{"compound": "Ge(110), with one H on each top Ge atom", "system": "etch step (*Ge)(*GeH)2Ge(CH3) + HCl(g) → (*Ge)(*GeH)GeCl(CH3) + *GeH2 (HCl breaking the Ge-Ge chain bond), 1.36 nm² cell", "method": "transition-state theory on HSE06-D3(BJ)//r2SCAN+rVV10 with a ωB97M-V cluster correction", "remark": "r2SCAN+rVV10 missed its lab check on barriers; a lower path may exist", "base-10 logarithm of the reaction rate in s⁻¹ per unoccupied site, starting from the gaseous reactant at 1 Torr and 25 °C": -26.9, "base-10 logarithm of the reaction rate in s⁻¹ per unoccupied site, starting from the gaseous reactant at 1 Torr and 250 °C": -13.8, "base-10 logarithm of the reaction rate in s⁻¹ per unoccupied site, starting from the gaseous reactant at 1 Torr and 600 °C": -6.7, "base-10 logarithm of the first-order rate constant in s⁻¹ for reaction of the adsorbed reactant at 25 °C": -19.8}
{"compound": "LiF(100) slab", "system": "ligand transfer F* + SnCl4 → Cl* + SnFCl3, which hands Cl to a top Li atom (originally bonded to 5 F), A = 1.18 nm² per surface cell", "method": "ωB97M-V//r2SCAN+rVV10", "remark": "not checked against measurements", "E_ads before reaction (negative = bound) [eV]": -0.49, "energy change of reaction, separated reactants to products after desorption [eV]": 0.61}
{"compound": "amorphous In-Ga-Zn oxide (In:Ga:Zn = 1:3:6)", "system": "O atom (bonded to 4 Zn; 3.85 Å from the defect) at interstitial H (charge +1; as a hydroxyl; nearest metals Zn at 2.3 Å, Ga at 2.5 Å, Ga at 2.6 Å, Zn at 2.7 Å and Ga at 3.1 Å)", "method": "HSE06 on r2SCAN geometries", "remark": "such values missed their lab check; a learned potential made the glass", "¹⁷O quadrupolar coupling constant C_Q [MHz]": -1.06}
{"compound": "amorphous SiO2 of ordinary density, built by bond switching", "system": "reaction Si-O + H2 → Si-H + H-O of one molecule with one Si-O bond, at one 1.61 Å bond picked as typical, with the attacked Si bonded to 4 O, and the leaving O to 2 Si at an angle of 146° to the bond", "method": "PBE0-D3(BJ) on r2SCAN+rVV10 geometries", "remark": "not checked against measurements; the glass is a bond-switching model", "initial-state energy (molecule next to the bond) referenced to the free gas and the bare glass [eV]": 0.06}